DFT results

At the PBEsol level, CaTiCl5 (C2/c) (-0.75% axial strain in the [001] direction) shows a d_max from Ti to its first coordination shell of 2.432 Å and an average lateral strain of 0.200 %.